DFT results

| crystal | symmetry | system | theory | remark | result |
|---|---|---|---|---|---|
| tetragonal Mg5Pd4Pt | No. 123 | [100]–[001] shear strain: +3.38% | DFT (r2SCAN) | - | energy relative to the unstrained cell 4.236 meV/atom; shear stress 2.565 GPa |
| tetragonal CuMo8 | No. 139 | uniaxial strain ∥ [110]: +1% | EAM (force field) | - | energy relative to the unstrained cell 1.337 meV/atom; uniaxial stress, positive in tension 2.796 GPa |
| Hg2Cd6S7Se | P3m1 | +2% biaxial strain in the (11-20) plane | PET-OMAD-S (machine-learned potential) | - | energy relative to the unstrained cell 4.794 meV/atom; mean in-plane stress, positive in tension 1.561 GPa |
| NbPd2 | Immm | +2% uniaxial strain along [100] | CHGNet 0.3.0 (machine-learned potential) | - | energy relative to the unstrained cell 1.244 meV/atom; uniaxial stress, positive in tension 0.848 GPa |
| rhombohedral Cd3Zn5Se4Te4 | No. 160 | under uniaxial strain of -2.25% in the [0001] direction, other dimensions fixed | Stillinger-Weber (force field) | - | energy relative to the unstrained cell 4.283 meV/atom; uniaxial stress, positive in tension -2.271 GPa |
| Hg7O3Cl2 | Pbcm | +2% biaxial strain in the (001) plane | DFT (LDA) | doubtful: it relaxed to a cell whose proportions differ from the given one's by over 8% | energy relative to the unstrained cell 3.966 meV/atom; mean in-plane stress, positive in tension 1.575 GPa |
| orthorhombic Mg6Pd2AlGa | No. 25 | uniaxial strain ∥ [010]: +0.5% | SevenNet-0 (machine-learned potential) | doubtful: it relaxed to a cell whose proportions differ from the given one's by over 8% | energy relative to the unstrained cell 0.063 meV/atom; uniaxial stress, positive in tension 0.209 GPa |
| alpha-strontium metasilicate | - | uniaxial strain ∥ [010]: +1.2% | rigid-ion Morse (force field) | - | energy relative to the unstrained cell 0.313 meV/atom; uniaxial stress, positive in tension 0.551 GPa |
| monoclinic Co5Cu | No. 10 | +1.5% (010) biaxial strain | MEAM (force field) | - | energy relative to the unstrained cell 4.391 meV/atom; mean in-plane stress, positive in tension 3.863 GPa |
| tetradymite-type Sb2SeTe2 | - | -3% (11-20) biaxial strain | rev-vdW-DF2 | - | energy relative to the unstrained cell 14.17 meV/atom; mean in-plane stress, positive in tension -2.631 GPa |
| monoclinic GaSb3S3Te3 | No. 6 | uniaxial strain ∥ [010]: -1% | rev-vdW-DF2 | - | energy relative to the unstrained cell 0.659 meV/atom; uniaxial stress, positive in tension -0.751 GPa |
| Na2IrF6 | P-31m | +1% biaxial strain in the (0001) plane, other dimensions held | MACE-MPA-0 (machine-learned potential) | - | energy relative to the unstrained cell 0.765 meV/atom; mean in-plane stress, positive in tension 0.838 GPa |